DFT results

Formula  Symmetry  Case  Functional  Remark  Result
Pu (plutonium)  #225  -  GGA-PBEsol  not the ground state  density of states within about 0.2 eV of the Fermi energy 4.532 states/eV per atom; mean magnitude of the group velocity on the Fermi surface 2.125 10⁵ m/s; spin polarisation of the electronic states near the Fermi level 71.34 %; maximum site-projected spin moment 4.124 Bohr magnetons; relative energy E_rel (reference: P21/m structure) 801.2 meV/atom
CrCo2Sn  Fm-3m  on the lattice of CrRh2Sn  PBEsol+SOC  -  density of states within about 0.2 eV of the Fermi energy 0.844 states/eV per atom; maximum site-projected spin moment 2.490 Bohr magnetons; maximum absolute local orbital moment 0.029 Bohr magnetons
Sc2CoSnGe  C2/m  -  GGA-PBEsol  -  density of states within about 0.2 eV of the Fermi energy 0.619 states/eV per atom
Ir8Si  #139  using the Ni8Si cell parameters  HSEsol  -  density of states within about 0.2 eV of the Fermi energy 0.609 states/eV per atom
3R-tantalum diselenide  #160  at p = 8 GPa  HISS  -  density of states within about 0.2 eV of the Fermi energy 0.576 states/eV per atom; mean magnitude of the group velocity on the Fermi surface 3.750 10⁵ m/s
GeSiC  #109  -  r²SCAN  -  density of states within about 0.2 eV of the Fermi energy 0.094 states/eV per atom
NbRe2S4Se2  #156  -  LAK  -  density of states within about 0.2 eV of the Fermi energy 0.668 states/eV per atom
PtP  #166  -  DFT-LDA  -  density of states within about 0.2 eV of the Fermi energy 0.506 states/eV per atom; mean magnitude of the group velocity on the Fermi surface 6.498 10⁵ m/s
Rh3Zn2As  #164  using the Rh3Zn2Sb cell parameters  PBEsol+SOC  -  density of states within about 0.2 eV of the Fermi energy 0.399 states/eV per atom
Pt (platinum)  #166  -  optB86b-vdW  -  density of states within about 0.2 eV of the Fermi energy 1.886 states/eV per atom; mean magnitude of the group velocity on the Fermi surface 3.432 10⁵ m/s
MnPd  #123  at p = 3 GPa  GGA-PBEsol  not the ground state; doubtful: the average over energy may be far from the value at the Fermi level itself, and can even change the other way  density of states within about 0.2 eV of the Fermi energy 0.519 states/eV per atom
Ti2Co4Al3  #164  -  r²SCAN  -  density of states within about 0.2 eV of the Fermi energy 0.440 states/eV per atom; spin polarisation of the electronic states near the Fermi level 16.90 %; Voigt–Reuss–Hill shear modulus 87.29 GPa; Young's modulus (Voigt–Reuss–Hill average) 218.9 GPa; second-order elastic constant C11 274.5 GPa; second-order elastic constant C12 73.10 GPa
TiPt8  #139  -  DFT-LDA  -  density of states within about 0.2 eV of the Fermi energy 0.938 states/eV per atom
CdPdPtGe2  I-4m2  -  HSE  -  density of states within about 0.2 eV of the Fermi energy 0.286 states/eV per atom
LaRuIrAsP  #21  -  HSE  -  density of states within about 0.2 eV of the Fermi energy 0.296 states/eV per atom
VCr2Mn3  P4/mmm  +2.25% shear strain between [001] and [110]  r²SCAN  -  density of states within about 0.2 eV of the Fermi energy 1.219 states/eV per atom; strain energy per atom 2.142 meV/atom; τ_shear 2.643 GPa
CaCuZn2Se4  I-42m  +2.4% uniaxial strain along [110]  r²SCAN  doubtful: the average over energy may be far from the value at the Fermi level itself, and can even change the other way  density of states within about 0.2 eV of the Fermi energy 0.963 states/eV per atom
Ga3Te4  #12  -  DFT-LDA  -  density of states within about 0.2 eV of the Fermi energy 0.250 states/eV per atom
V5Fe  #65  -  r2SCAN+rVV10  -  density of states within about 0.2 eV of the Fermi energy 0.970 states/eV per atom
Pd6BiAs  #166  +1.5% [0001] uniaxial strain  BLYP  -  density of states within about 0.2 eV of the Fermi energy 0.621 states/eV per atom
Sr5Ag  #123  (100) biaxial strain, ε = +2%  GGA-PBEsol  -  density of states within about 0.2 eV of the Fermi energy 1.012 states/eV per atom; average in-plane stress (σ_xx + σ_yy)/2 (tensile > 0) 0.780 GPa
WSn2S4Se2  #187  using the WMo2S4Se2 cell parameters  rev-vdW-DF2  -  density of states within about 0.2 eV of the Fermi energy 0.296 states/eV per atom
Y5BSe4  #87  -  r²SCAN  -  density of states within about 0.2 eV of the Fermi energy 0.322 states/eV per atom
Ag4Au5Zn  #10  -  HSE03+SOC  -  density of states within about 0.2 eV of the Fermi energy 0.259 states/eV per atom